compound & space group & system & functional & remark & result \\
\hline
Hf4W & I4/m & - & r²SCAN+SOC & - & density of states within about 0.2 eV of the Fermi level 1.180 states/eV per atom \\
TaHfF$_6$ & #225 & using the HfVF$_6$ cell parameters & DFT (PBEsol) & doubtful: a missing or small moment may come from starting with too little spin, or none & density of states within about 0.2 eV of the Fermi level 0.875 states/eV per atom \\
PtCoW & #44 & - & HISS & - & density of states within about 0.2 eV of the Fermi level 0.415 states/eV per atom; mean Fermi velocity 7.103 10⁵ m/s \\
B2Al3P3Sb2 & R3m & - & HSE06 hybrid DFT & - & density of states within about 0.2 eV of the Fermi level 0.063 states/eV per atom \\
Ru$_2$YSiP & #107 & using the YFe$_2$SiP cell parameters & TM & - & density of states within about 0.2 eV of the Fermi level 0.415 states/eV per atom \\
YScGa2 & Amm2 & - & HSE06 hybrid DFT & - & density of states within about 0.2 eV of the Fermi level 0.578 states/eV per atom; mean Fermi velocity 3.439 10⁵ m/s; shear modulus (Hill average) 51.14 GPa; Young's modulus (Hill average) 124.9 GPa; Poisson's ratio (Hill average) 0.221; longitudinal speed of sound in a polycrystal 5.281 km/s \\
AlRhIrTi & #119 & - & DFT (PBEsol) & - & density of states within about 0.2 eV of the Fermi level 0.274 states/eV per atom; mean Fermi velocity 6.130 10⁵ m/s; shear modulus (Hill average) 115.4 GPa; Young's modulus (Hill average) 297.2 GPa; elastic constant C11 356.2 GPa; elastic constant C12 177.6 GPa \\
GaRh$_2$CaSi & #107 & - & OFR2 & - & density of states within about 0.2 eV of the Fermi level 0.412 states/eV per atom \\